mBEEF predicts that Sr2Zn3Ga4Pb (space group P-4m2, no. 115) (+1.6% uniaxial strain along [110]) has a calculated bandgap of 0.00 eV.
PBEsol predicts that HfFeBC (space group P4/nmm) (+3% biaxial strain in the (001) plane) (remark: not the ground state) has an E_strain of 28.93 meV per atom and an average in-plane stress (σxx + σyy)/2 (tensile > 0) of 13.91 GPa.
r2SCAN+rVV10+SOC gives PbHg2ZnTe4 (space group P-4m2, no. 115) a volume per atom of 35.4 Å³/atom.
r2SCAN+D3(BJ)-ATM predicts that SrZnSn (space group P-6m2) has a formation enthalpy of -0.59 eV per atom.
r²SCAN gives MnMoF6 (space group P63/mmc, no. 194) a theoretical density of 4.032 g/cm3, an average nearest-neighbor distance of 2.042 Å, a lattice parameter a of 4.975 Å, a lattice constant c of 10.18 Å and a ⟨d⟩ from the Mn site to its 12 NNs of 2.794 Å.
GLLB-SC gives Ca2Li2STeF2 (space group P4mm, no. 99) a calculated bandgap of 3.69 eV.
PET-OMat-S (machine-learned potential) predicts that Cs2KRhCl6 (space group Fm-3m, no. 225) has a G_VRH of 8.67 GPa, a Hill Young's modulus EH of 22.50 GPa, a C11 of 39.04 GPa, a C12 of 8.40 GPa, a C44 of 5.80 GPa and a VRH Poisson's ratio of 0.298.
HSE06 predicts that Ca2Ni4AgSn3 (space group P-4m2, no. 115) has a volume per atom of 19.4 Å³/atom.